Simulation summary

Formula; Space group; System; Functional; Remark; Result; measured
IrAsS; Pmn2_1; -; OFR2; -; "hole eff. mass (directional harmonic avg.) 0.471 m₀; median energy of optical transitions 4.032 eV"; -
Pb4GeS5; I4; -; GLLB-SC; -; hole eff. mass (directional harmonic avg.) 0.249 m₀; -
LuOBr; Pmmn; on the lattice of ScOBr; r²SCAN+D3(BJ); -; hole eff. mass (directional harmonic avg.) 0.717 m₀; -
YCrO3; Pnma; +1.6% uniaxial strain along [100]; vdW-DF; not the ground state; "hole eff. mass (directional harmonic avg.) 2.519 m₀; largest single-site spin moment (m_max) 2.743 μB"; unstrained YCrO3 (orthorhombic perovskite, Pnma): ordered moment = 3 μB (for Cr, neutron diffraction)